{"formula": "bare Cu(111) slab", "case": "RuO4 adsorbed on a full inhibitor layer of aniline (bound by aniline → C6H6N* + ½ H2; 5.4 per nm²), 1.48 nm² cell, gas at 10 Pa", "xc": "transition-state theory on optB88-vdW//r2SCAN+rVV10", "remark": "not checked against measurements; with estimated vibrations", "log10 of the equilibrium fractional coverage by the intact molecule at 250 °C, ignoring reactions": -5.9}
{"formula": "bare W(110)", "case": "tetrakis(dimethylamido)hafnium adsorbed on a full inhibitor layer of HCOOH (bound by HCOOH → CHO2* + ½ H2; 7.4 per nm²), less one molecule per cell,, 1.48 nm² cell, gas at 10 Pa", "xc": "transition-state theory on optB88-vdW//r2SCAN+rVV10", "remark": "not checked against measurements; a better pose may have been missed; with estimated vibrations", "log10 of the equilibrium fractional coverage by the intact molecule at 250 °C, ignoring reactions": -5.9}